[Meep, on r²SCAN+rVV10 with the gap of HSE06] Tl4As2O7 in C2/c, No. 15: efficiency of a flat lens's zone at 633 nm = 40.5 %
[Meep, on r²SCAN+rVV10 with the gap of HSE06] beta-TaON: efficiency of a flat lens's zone at 633 nm = 75.9 %
[Meep, on r²SCAN+rVV10 with the gap of HSE06] CdAl4Sb4S in Cm, No. 8: efficiency of a flat lens's zone at 633 nm = 73.5 %
[Meep, on r²SCAN+rVV10 with the gap of HSE06] AlGeSe in R-3m, No. 166: efficiency of a flat lens's zone at 633 nm = 53.2 %
[Meep, on r²SCAN] TiSn4O10 in P-1, No. 2, gap: own, wavelength: 633, pitch: 285, height: 316: efficiency of a flat lens's zone at 633 nm = 38.2 %
[Meep, on r²SCAN with the gap of HSE06] BaSrPb2O6 in Pmn21: efficiency of a flat lens's zone at 633 nm = 17.3 %
[Meep, on r²SCAN with the gap of HSE06] SrTiN2 in P4/nmm, No. 129: efficiency of a flat lens's zone at 633 nm = 51 %
[Meep, on r²SCAN] TiGe4O10 in P-1, gap: own, wavelength: 633, pitch: 285, height: 316: efficiency of a flat lens's zone at 633 nm = 38.5 %
[Meep, on r²SCAN with the gap of HSE06] ordered Mg0.5Zn0.5S in P-4m2, No. 115: efficiency of a flat lens's zone at 633 nm = 36.5 %
[Meep, on r²SCAN with the gap of HSE06] CaTi2SnO6 in Amm2, No. 38: efficiency of a flat lens's zone at 633 nm = 42.6 %
[Meep, on r²SCAN with the gap of HSE06] CaSn2O4 in Imma, No. 74: efficiency of a flat lens's zone at 633 nm = 42.3 %
[Meep, on r²SCAN+rVV10 with the gap of HSE06] BiZrO4 in P-1, No. 2: efficiency of a flat lens's zone at 633 nm = 53.7 %